Calculated properties

Within r²SCAN, static, by perturbation theory, sodium tin sulfide (Na2SnS3) (space group Cc) is found to have a powder's static d of 8.41 pm/V and a largest static d for like polarisations of 14.60 pm/V.